Computed values

1. NbSi2 [P6222], Pt migration by the interstitial mechanism: r2SCAN meta-GGA Bader charge on Pt in the most stable configuration -2.94 e, μ(Pt) in the lowest-energy state 0 Bohr magnetons, defect-induced volume change upon relaxation, lowest-energy state 26.3 Å^3, d_min(Pt-Si) in the lowest-energy configuration 2.23 angstrom, d_min(Pt-Nb) in the lowest-energy configuration 2.75 angstrom